When H_O in a-InGaZnO₄ (cooling rate 3 K/ps) is calculated with r2SCAN meta-GGA (remark: a learned potential made the glass; not checked against measurements), the reaction energy per H for filling the vacancy with H from H₂(g), standard deviation over sites (q = 0 empty, q = +1 filled, EF at CBM) is 0.36 eV and the reaction energy per H for filling the vacancy with H from H₂(g), standard deviation over sites (q = +2 empty, q = +1 filled, EF at CBM) is 0.60 eV.
When an O vacancy occupied by two H in amorphous In-Zn oxide with In:Zn = 2:1 is calculated with DD-PBE0 (remark: a learned potential made the glass; not checked against measurements), the reaction energy per H for filling the vacancy with H from H₂(g), standard deviation over sites (q = 0 empty, q = 0 filled, EF at CBM) is 0.18 eV and the reaction energy per H for filling the vacancy with H from H₂(g), standard deviation over sites (q = +2 empty, q = 0 filled, EF at CBM) is 0.54 eV.